{"formula": "hexagonal Al2SSe", "sg": "P-6m2", "xc": "PET-OMat-S+D3(BJ) (machine-learned potential)", "lowest optical phonon frequency at Γ (imaginary shown as negative) [cm⁻¹]": 27.39}
{"formula": "monoclinic AlInN4Sc2", "sg": "P2/m", "xc": "DFT (PBE)", "shear modulus (VRH average) [GPa]": 117.8, "Young's modulus E in the Hill approximation [GPa]": 294.8, "ν (Hill average)": 0.251, "polycrystalline longitudinal sound velocity [km/s]": 8.149, "polycrystalline shear wave velocity [km/s]": 4.701}
{"formula": "tetragonal PbSSeSn", "sg": "P4/mmm", "case": "+2% uniaxial deformation along [110]", "xc": "PET-OMat-S (machine-learned potential)", "lowest optical phonon frequency at Γ (imaginary shown as negative) [cm⁻¹]": -114.3}
{"formula": "CuAu-I AlAs2Ga", "case": "+2% (001) biaxial strain, out-of-plane dimension fixed", "xc": "DFT-LDA", "computed band gap [eV]": 0.76}
{"formula": "rhombohedral Bi2GeTe4", "sg": "R-3m", "case": "-3% (0001) biaxial strain, out-of-plane dimension fixed", "xc": "DFT-LDA", "computed band gap [eV]": 0.00, "observed": "unstrained Bi2GeTe4 (R-3m): band gap = 0.18 eV"}
{"formula": "wurtzite GaN", "sg": "P63mc", "case": "+3% biaxial strain in the (0001) plane", "xc": "DFT (PBEsol)", "ε(0)": 11.3, "observed": "unstrained GaN (2H, P63mc): static permittivity = 8.9"}
{"formula": "hexagonal CO3Tl2", "sg": "P63/mcm", "xc": "MACE-MPA-0 (machine-learned potential)", "remark": "without LO-TO splitting", "highest Γ-point phonon frequency [cm⁻¹]": 1284}
{"formula": "rhombohedral HgSe2Zn", "sg": "R3m", "xc": "r2SCAN+D3(BJ)", "energy per atom referenced to the P-3m1 structure [meV atom⁻¹]": -127.2}
{"formula": "tetragonal Li3PS4", "sg": "I-42m", "case": "-2% uniaxial deformation along [110]", "xc": "DFT (PBEsol)", "remark": "doubtful", "hole conductivity effective mass (directional harmonic mean) [m_e]": 1.394}
{"formula": "orthorhombic O6SnSr2Ti", "sg": "Pmm2", "xc": "DFT (PBE)", "density ρ [g/cc]": 5.516, "nearest-neighbor distance averaged over all atoms [Å]": 2.109, "lattice constant a [Å]": 4.032, "unit-cell parameter b [Å]": 8.014, "lattice constant c [Å]": 4.079, "mean bond length between the Sr site and its 8 nearest neighbours [Å]": 2.806}
{"formula": "orthorhombic O2PdZn", "sg": "Pmna", "case": "-2% equibiaxial strain in (010)", "xc": "MACE-MPA-0 (machine-learned potential)", "strain energy Es [meV atom⁻¹]": 4.958, "⟨σ∥⟩ (tension positive) [GPa]": -3.116}
{"formula": "Mg3ZnSi4P8", "sg": "P1", "xc": "PBE0", "computed minimum direct band gap [eV]": 3.115}